{"formula": "WV2C2", "sg": "R-3m", "xc": "DFT-PBEsol", "bulk elastic modulus [GPa]": 268}
{"formula": "LaGaF6", "sg": "Fm-3m", "xc": "SevenNet-l3i5 (machine-learned potential)", "bulk elastic modulus [GPa]": 84}
{"formula": "Sr2ZnSbBi", "sg": "Pmmn", "xc": "PET-OMAD-S+D3(BJ) (machine-learned potential)", "bulk elastic modulus [GPa]": 39}
{"formula": "Pb2Se3S", "sg": "R-3m", "xc": "PET-OMat-S (machine-learned potential)", "bulk elastic modulus [GPa]": 25}
{"formula": "Ti4Al3", "sg": "P6/mmm", "xc": "PET-MAD-S 1.6 (machine-learned potential)", "bulk elastic modulus [GPa]": 108}
{"formula": "CsRb2LiF4", "sg": "Imm2", "xc": "DFT-HSE06", "bulk elastic modulus [GPa]": 26}
{"formula": "Rb2SeI6", "sg": "Fm-3m", "xc": "DFT-PBEsol", "bulk elastic modulus [GPa]": 14}
{"formula": "In2Ga2Al3N7", "sg": "R3m", "xc": "PET-OMat-S (machine-learned potential)", "bulk elastic modulus [GPa]": 157}
{"formula": "Fe3Ni3Sb2As", "sg": "P-6", "xc": "DFT-PBEsol", "remark": "not the ground state", "bulk elastic modulus [GPa]": 116}
{"formula": "L12 VIr3", "xc": "DFT-r2SCAN", "bulk elastic modulus [GPa]": 350}
{"formula": "Ta2Ag", "sg": "P4/nmm", "xc": "DFT-PBEsol", "bulk elastic modulus [GPa]": 187}
{"formula": "KRb3SeTe", "sg": "R3m", "xc": "MACE-MPA-0 (machine-learned potential)", "bulk elastic modulus [GPa]": 15}